* 1,2,4-triazole adsorbed on bare W(110), adsorbed without dissociation, 0.88/nm²: r2SCAN+rVV10 shortest bond from adsorbate C to surface W 2.38 Å, shortest bond from adsorbate N to surface W 2.11 Å, largest change in C-N bond length on adsorption 0.153 Å, largest change in N-N bond length on adsorption 0.113 Å, largest change in C-H bond length on adsorption 0.023 Å